## SiC (P63mc), cleavage on the (10-10) plane, wurtzite structure
r2SCAN results
remark: this method missed its lab check; leaves out plastic flow and lattice trapping
minimum Griffith mode-I fracture toughness over crack-front directions: 1.58 MPa m^0.5
mode I critical stress intensity factor from the Griffith criterion, maximized over crack-front directions: 1.64 MPa m^0.5